α-cristobalite SiO2 (101) with silanol number α_OH = 4.9 nm⁻² (single silanols), C atom (in C4H10GaO3; bonded to 3 H and C) of the adsorbed product of the step O-GaEt2* + O3 → O-GaEt(CH2CH2-OOOH)* (earlier: GaEt3 binds at O-H and loses Et as C2H6), surface concentration Γ = 0.61 nm⁻² by PBEsol ΔSCF on r2SCAN+rVV10 geometries (remark: its lab check passed, but had no case like this; the product may have lower forms) => core-level C 1s binding energy (from the vacuum level of the adsorbate-free surface, calibrated to one measured line) 290.19 eV
gas-phase oxygen transfer Cu(acac) + N2O → CuO(acac) + N2, acac: acetylacetonate by transition-state theory with Eckart tunneling on ωB97M-V//ωB97X-D3(BJ) (remark: this method missed its lab check on rates; needs a change of spin, so may be far slower; a path in another spin may be far faster; a far lower saddle may exist) => log10 of the reaction probability per collision (100 °C, triplet path, high-pressure limit) -22.5, log10 of the reaction probability per collision (200 °C, triplet path, high-pressure limit) -18.6, log10 of the reaction probability per collision (300 °C, triplet path, high-pressure limit) -16.1, log10 of the reaction probability per collision (400 °C, triplet path, high-pressure limit) -14.3
Si(100)-2×1 with each dimer capped by one NH2 and one H and all NH2 aligned along one side of the row, etch step (*Si)2(*SiH)Si(NH2) + HBr(g) → (*Si)2(*SiH)SiBr + NH3(g) (HBr replacing NH2), A_cell = 1.18 nm² by rev-vdW-DF2//r2SCAN+rVV10 (remark: not checked against measurements; a proton is already shared or passed in the adsorbed state) => adsorption energy before reaction (negative if bound) -1.06 eV
HfN (space group Fm-3m), C migration by the interstitial mechanism, at rest C takes a site of N and pushes that atom out by RPBE on rescaled r2SCAN geometries (remark: not checked against measurements; reaching this path from the most stable site may cost more) => migration barrier for diffusion in three dimensions (without zero-point energy) 2.27 eV, migration barrier for diffusion in three dimensions (with zero-point energy from r2SCAN) 2.25 eV
elementary step (CH3)2NNH2* → CH3N(CH2)NH2* + H* on CH3-covered Ru(0001) with 5.9 preadsorbed CH3 per nm², slab cell with a surface area of 1.02 nm² by harmonic transition-state theory on optB88-vdW//rev-vdW-DF2 (remark: the same calculation in rev-vdW-DF2 missed its lab check on clean surfaces' barriers; any barrier to entering the layer is left out; may be too fast, as any rise to the separated fragments isn't counted) => log10 of the reaction probability per collision from the gas (300 °C, if the layer doesn't block it) -0.7
wurtzite AlN (space group P63mc), Ti on Al's site next to Zr on Al's site, charge +1, spin 1/2, about Cs symmetry, nucleus: Zr with 5 N at 2.03 to 2.87 Å, part of the defect, 3.12 Å from the atom with the most spin by DD-PBE0 on HSE06 geometries (remark: hardly checked against measurements for such a metal; the isotropic part is numerically unsure by about 3 MHz; the isotropic part lacks core polarization) => isotropic ⁹¹Zr hyperfine coupling a 10.1 MHz
unpassivated (110) face of rutile-structured TiO2, ordered monolayer of the carboxylic acid C7HF5O2 (R-COOH → RCOO* + H*, R = pentafluorophenyl, H* on a surface anion), grafting density 3.49 molecules/nm², 2 per simulation cell by optB88-vdW on rev-vdW-DF2 geometries (remark: this kind of calculation missed its lab check; sensitive to the slab's thickness; such changes were mostly too negative) => change in work function on coating (the step in the vacuum level, with no band bending) 0.09 eV
amorphous In-Zn mixed oxide with a molar In-to-Zn ratio of 1:3, O atom (bonded to 2 In and 2 Zn; 3.18 Å from the defect) at an O vacancy with one H 3.4 Å away (charge -1; as H on metal; the missing O was bonded to 3 In and 1 Zn; the metals nearest to the vacant site are In at 1.7 Å, Zn at 2.0 Å, Zn at 2.2 Å, Zn at 2.7 Å and Zn at 3.0 Å) by r²SCAN (remark: such values missed their lab check; a learned potential made the glass; it may ionize in a larger cell; metals trap two of the electrons, and in HSE06 such forms are almost never as stable as charge +1) => quadrupole coupling C_Q of ¹⁷O 3.04 MHz, field-gradient asymmetry η 0.37
Zr at the Σ3 (112)[1-10] symmetric tilt grain boundary in bcc W, one solute atom per 0.74 nm² by RPBE (remark: the same calculation in r2SCAN missed its lab check) => segregation energy from a substitutional site in bulk W (negative if bound) (most stable site) -0.04 eV
amorphous In2O3 (a-In2O3), In atom (bonded to 5 O; to 6 O without the defect; 3.75 Å from the defect) at an O vacancy (charge +2; the missing O was bonded to 3 In; nearest metals In at 2.3 Å, In at 2.3 Å, In at 2.6 Å, In at 3.0 Å and In at 3.5 Å) by LAK on r2SCAN geometries (remark: such values missed their lab check, which had only other elements; a learned potential made the glass; includes a lasting rearrangement of the glass) => quadrupole coupling C_Q of ¹¹⁵In 287 MHz
ferroelectric TaLiO3 (space group R3c, No. 161), interstitial Cl by DD-RSH-CAM (remark: a lower state may be missing; the guest may have taken a host atom's site; a further charge may be stable; this method missed its lab check) => highest stable charge 5 e
a-InGaZnO4 model prepared by cooling at 3 K/ps, O atom (of those within 4 Å) whose 1s level changes most at interstitial H (charge -1) by HSE06 ΔSCF on r2SCAN geometries (remark: not checked against measurements; a learned potential made the glass; without the cell's charged background, about 0.2 eV higher per unit of positive charge; most sites include a lasting rearrangement of the glass; most sites probably have a lower form) => core-level O 1s binding-energy shift (relative to its element's mean in the defect-free film, mean over 31 sites) -0.32 eV, core-level O 1s binding-energy shift (relative to its element's mean in the defect-free film, lowest of 31 sites) -1.16 eV, core-level O 1s binding-energy shift (relative to its element's mean in the defect-free film, highest of 31 sites) 0.77 eV, core-level O 1s binding-energy shift (relative to its element's mean in the defect-free film, mean over the 5 sites where it's bonded to 1 In and 2 Ga) -0.27 eV
shorted parallel-plate capacitor made of (0001)-oriented WZ AlN and (111)-oriented, titanium-terminated TiN electrodes, 8 cation planes thick, rock-salt TiN strained to fit the film, abrupt single-domain model, with 1/3 N removed for each outermost cation at its top interface, polarized toward the top interface by r2SCAN+rVV10 (remark: not checked against measurements; sensitive to spin; sensitive to spin in the reference capacitor) => shift of the top interface's electron barrier from the stoichiometric interface's -0.59 eV
cation-codoped polar orthorhombic Hf0.5Zr0.5O2 containing Y (12.5% of cation sites) and Mo (6.25% of cation sites), zero stress, single Hf13Zr13Y4Mo2O64 SQS, homogeneous polarization switching via Pbcm, O ions crossing the cation planes by r²SCAN (remark: not checked against measurements) => switching barrier 179.3 meV per formula unit, energy of the reversed state relative to the start, with the dopants left in place 4.3 meV per formula unit, spontaneous polarization (half the charge switched along c) 73.9 μC/cm²
substitutional iron (Fe_Ga) near the interface in an amorphous Al2O3-on-InGa3Zn2O8 stack, both layers amorphous, within a-InGa3Zn2O8, 0.4 Å beyond interface 1, first shell of 4 O by HSE06 (remark: one site in one model) => net spin moment (charge state +3) 2 μB, length of the Fe atom's shortest bond, to O (charge state +3) 1.576 Å, intrinsic atomic orbital (IAO) charge of the Fe atom (charge state +3) 1.64 e, largest Hirshfeld spin of one atom, on Fe (charge state +3) 1.38 μB
stack of ZrO2 (monoclinic, (010) orientation) between TiN(001) electrodes with its oxygen content raised by 5.5 atoms/nm², interstitial F (2.4 Å into the electrode from the electrode's outer plane; nearest its centre are F at 0.0 Å, Ti at 2.1 Å and Ti at 2.2 Å) in a stack by PBEsol on r2SCAN geometries (remark: atoms' shifts narrowly missed their lab check; one small model of the interface; includes a wider rearrangement of the stack; atoms move off their sites) => initial-state N 1s binding-energy shift caused by the defect (mean over 2 atoms 2.8 Å from the defect's centre, the lower in value of 2 sorts there) -0.02 eV, initial-state N 1s binding-energy shift caused by the defect (one atom 2.8 Å from the defect's centre, the higher in value of 2 sorts there) 0.31 eV, initial-state N 1s binding-energy shift caused by the defect (one atom 2.9 Å from the defect's centre, the lower in value of 2 sorts there) -0.09 eV, initial-state N 1s binding-energy shift caused by the defect (mean over 2 atoms 2.9 Å from the defect's centre, the higher in value of 2 sorts there) 0.05 eV, initial-state N 1s binding-energy shift caused by the defect (one atom 3.0 Å from the defect's centre, the lower in value of 2 sorts there) -0.11 eV, initial-state N 1s binding-energy shift caused by the defect (one atom 3.0 Å from the defect's centre, the higher in value of 2 sorts there) 0.02 eV
hydroxylated HfO2(-111) of the monoclinic phase, with 2.3 terminal and 2.3 bridging OH groups per nm², reaction O-H* + SiH2(NHtBu)2 → O-SiH2(NHtBu)* + tBuNH2 (first ligand exchange), A_cell = 1.31 nm² by RPBE//r2SCAN+rVV10 (remark: r2SCAN+rVV10 missed its lab check on barriers; a more strongly bound state lies off this path; the gas binds more strongly elsewhere, from where a barrier would be higher; the path ends above the lowest product, and the step's own rise may be far lower; the saddle may be that of another motion) => overall barrier (largest rise from any state to a later one, desorption included) 1.27 eV
a shorted capacitor of tetragonal (P4mm) PbZr0.5Ti0.5O3 (001) between Pd(001) electrodes, 16 cation planes thick, ending in (Zr,Ti)O2 below and PbO above, ordered alloy, fcc Pd strained to fit the film, single domain, polarized toward the top interface, at the interface that the polarization points away from by r2SCAN+rVV10 (remark: not checked against measurements) => distance from the film's outermost cations to the electrode's first plane 2.41 Å, buckling of the electrode's first plane 0.00 Å, Bader charge of the nearer half of the electrode 1.74 e/nm², mean Bader charge of the film's outermost O -1.15 e, greatest height of the film's O beyond its outermost cations 0.35 Å
BCl3 on Rh(100) by optB88-vdW//rev-vdW-DF2 (remark: the same calculation in rev-vdW-DF2 missed its lab check) => adsorption energy (negative if bound) -1.56 eV, formation energy (against HCl(g), BH3(g) and H2(g)) -3.99 eV
HfB2 (space group P6/mmm, No. 191), Ag-for-B substitution by RPBE on r2SCAN geometries (remark: not checked against measurements; may not be converged with the cell's size) => solution energy (against bulk Ag and bulk B) 5.86 eV
solute SiF3-AsH2 in liquid H2O, pre-attack state, target bond denoted by the dash by B3LYP-D4/C-PCM => Si-As distance (bond to the leaving group) 2.336 Å
H-covered AlN(0001) surface, neutral Sb atom on N's site, θ(H) = 3/4 of atop sites, 1.00 nm² surface cell by r2SCAN+rVV10 (remark: includes a rearrangement of the surface) => mean length of the Sb atom's bonds to the host (in the second atomic layer) 2.61 Å, mean length of the Sb atom's bonds to the host (in the fourth atomic layer) 2.46 Å
amorphous 4:1:1 indium-gallium-zinc oxide, O atom (bonded to 2 In and 1 Ga at 1.79 to 2.14 Å), defect-free quenched configuration #7 by HSE06 on r2SCAN geometries (remark: such values missed their lab check; a learned potential made the glass) => quadrupole coupling C_Q of ¹⁷O 5.65 MHz
fluorinated β-Ga2O3(010), with 11.6 F per nm², ligand transfer F* + GeCl4 → Cl* + GeFCl3, which hands Cl to a top Ga atom (originally bonded to 3 F and 2 O), 1.37 nm² cell by HSE06-D3(BJ)//r2SCAN+rVV10 (remark: not checked against measurements; the surface is metastable, as it has a lower form) => energy of the most strongly bound state found (relative to the separated reactants) -1.31 eV